First-principles data

1. Ta4WC2N3 (P3m1), neutral N vacancy (site 1 of 3), 40-atom cell: r²SCAN average outward movement of the atoms coordinating the defect site 0.022 Å, largest atomic shift in the host crystal 0.025 Å
2. Ni₄PtMo (F4̄3m, no. 216), neutral vacancy on the Pt sublattice, 24-atom cell: r²SCAN average outward movement of the atoms coordinating the defect site -0.014 Å, largest atomic shift in the host crystal 0.028 Å
3. YNi2Ge, (10-10) film, about 10 Å thick (on the ordered crystal's own axes), with Au for the outermost Ni: HSE06 electron work function 3.6 eV
4. Mg₂Ca₇SN₅ (P1, no. 1), far pair: MS1 (remark: doubtful: it includes the strain energy of another functional's geometry) pair binding energy (negative = bound) 0.107 eV
5. ZnNi₂Sc(110) surface (P4/mmm, no. 123), 6.6 Å film: PBEsol electron work function 4.2 eV
6. Sn₄CuNiCa₂ (Amm2, no. 38): PBEsol bulk elastic modulus 63 GPa
7. AlIn₄ScN₆ (C2, no. 5), neutral vacancy on the In sublattice (site 3 of 4), 36-atom cell, from the pure elements: PBEsol energy of formation 6.2 eV
8. NbZr₂HfN₄(110) surface (P4/mmm, no. 123), 4.5 Å film: HSE03 electron work function 2.8 eV
9. AgKF₅(100) surface (C2/m, no. 12), 8.5 Å film: HSE06 average DOS within approximately ±0.2 eV of the Fermi level 0.059 states/eV per atom
10. AlB2-type HfB2 (P6/mmm), (10-11) surface, 10.6 Å film: HSE06 electron work function 4.3 eV; vs lab value: HfB2 (P6/mmm): work function 3.6 eV (298 K)
11. Al₃GaPSb₃ (Pm, no. 6): DD-r2SCANH theoretical largest Eg near the Fermi energy 1.128 eV, theoretical energy gap between occupied and unoccupied states 1.128 eV
12. Zn₅CuHf₆ (C2/m, no. 12), Au-on-Zn substitution (site 1 of 3), 1 in 10: optB88-vdW (remark: doubtful: it includes the strain energy of another functional's geometry) substitution energy -0.5 eV
13. SrZn2F6 (P-31m): HISS (remark: doubtful) mh* (harmonic average over directions) 4.565 m_0
14. IrIn6Se2S (P1): SevenNet-l3i5 (machine-learned potential) formation energy per atom -0.3 eV atom⁻¹
15. Au₃Ba₂Si (Pmm2, no. 25), Ga-on-Au substitution (next to 2 Si), 1 in 12: HSE06 substitution energy 0.2 eV
16. VTaO₅ (Pmc2₁, no. 26), neutral vacancy on the O sublattice (site 2 of 5), 28-atom cell: PBEsol (remark: doubtful: it relaxed to a cell whose proportions differ from the given one's by over 8%) net spin magnetic moment per cell 1.5 μB, largest on-site spin moment 0.190 μB
17. Ag₄Au₄Pd(001) surface (I4/mmm, no. 139), 4.0 Å film: r²SCAN E_surf 1.2 J/m²
18. NiRh(100) surface (I4₁/amd, no. 141), 9.0 Å film: HSE06 theoretical Eg 0.0 eV
19. B2NP (R3m), neutral B vacancy (site 4 of 4), 32-atom cell: PBEsol average DOS within approximately ±0.4 eV of the Fermi level 0.164 states/eV per atom
20. Sn₂Si₅ (C2/m, no. 12), neutral vacancy on the Si sublattice (site 2 of 5), 42-atom cell, Sn-rich: r2SCAN+rVV10 (remark: doubtful: it includes the strain energy of another functional's geometry) energy of formation 1.9 eV
21. dizirconium silicide (I4/mcm, no. 140), Na-on-Si substitution, 25% Na: MS-PBEl average DOS within approximately ±0.4 eV of the Fermi level 0.715 states/eV per atom
22. Fe2AlSi (Pm-3m), neutral Al vacancy (8-fold site), 32-atom cell: PBEsol+DMFT largest long-lived d-shell local moment in the paramagnetic state 0.605 μB, max. d-shell μ_inst 1.739 μB
23. Al₃In₂P₂As₃(100) surface (Imm2, no. 44), 8.1 Å film: PBEsol valence band maximum below the vacuum level 5.2 eV
24. Cd₇S₄Se₃ (R3, no. 146), P-on-S substitution (site 1 of 2), 1 in 8: TM (remark: doubtful) net spin magnetic moment per cell 0.992 μB, largest on-site spin moment 0.126 μB
25. Tl2MnSnCl6 (R-3), Cr substituting for Mn, 1 in 4: HSE06 (remark: not the ground state) net spin magnetic moment per cell 19 μB, largest on-site spin moment 4.549 μB
26. AlAgZr(112̄0) surface (P6̄m2, no. 187), 4.5 Å film: r2SCAN+rVV10+SOC electron work function 4.3 eV
27. PdCoLaSb₂ (Cmme, no. 67), Ni-on-Co substitution, 1 in 6: PBEsol substitution energy -0.3 eV
28. Cd₂NaKSb₂(112̄0) surface (P3̄m1, no. 164), 7.2 Å film: PBEsol+D3 electron affinity (EA) 3.9 eV
29. Al₆BP₇ (R3m, no. 160), neutral interstitial P, 42-atom cell: r²SCAN (remark: doubtful) net spin magnetic moment per cell 0.125 μB, largest on-site spin moment 0.038 μB
30. Co₃CaB₂ (P6/mmm, no. 191), La-on-Ca substitution, 1 in 6: HSE06 average DOS within approximately ±0.4 eV of the Fermi level 0.168 states/eV per atom
31. Al₃SrSi (I4mm, no. 107), Ge-on-Si substitution, 1 in 5: optB88-vdW average DOS within approximately ±0.4 eV of the Fermi level 0.384 states/eV per atom
32. AgLaOSe(100) surface (P4/nmm, no. 129), 6.1 Å film: LDA valence band maximum below the vacuum level 3.9 eV